Computed values

rhombohedral ordered ScSe0.2S0.8 [R-3m, No. 166] was studied in MACE-MPA-0 (machine-learned potential), where its shear modulus (Hill average) equals 54.46 GPa, its Young's modulus (Hill average) equals 136.8 GPa, its elastic constant C11 equals 167.1 GPa, its elastic constant C12 equals 48.86 GPa, its elastic constant C13 equals 67.86 GPa and its elastic constant C33 equals 137.7 GPa.